[r²SCAN+rVV10] monoclinic BiHSe2O6 (space group Cc, No. 9): hole polaron level depth (ε_pol − E_VBM) = 1.74 eV, self-trapping energy EST of a hole = 0.57 eV
[DFT-r2SCAN] triclinic Al13Ga8Mg2Sr8Li8SiN31 (space group P1, No. 1): formation energy with respect to competing phases = 40 meV atom⁻¹
[HSEsol] Mg5Be11Ga2Te18 (space group P1): theoretical band-gap energy = 0.69 eV
[DFT-r2SCAN] monoclinic SnCd14Se16 (space group Cm, No. 8), interstitial Cu (Cu_i) (remark: may include the filling of a band): binding energy (BE) of one additional Cu atom = 0.12 eV